Q: What does r2SCAN+rVV10 give for a gain peak (mostly the antisymmetric deformation of CH3 bonded to C) in the infrared difference spectrum (after less before, reacting groups only, field normal to the surface, 20 cm-1 line width) of the step Si-H* + Hf(NEtMe)4 → Si-NEtMe* + HfH(NEtMe)3 on 2×1-reconstructed (100) face of silicon with one hydrogen atom chemisorbed on every dimer atom (cell covering 1.2 square nanometres) (remark: not checked against measurements; this method's intensities are noisy on Si and Ge, and weak ones by twofold or more; the product may have lower forms)?
A: The infrared intensity gained (per cell, as that of one line of the same height) is 6.3 km/mol.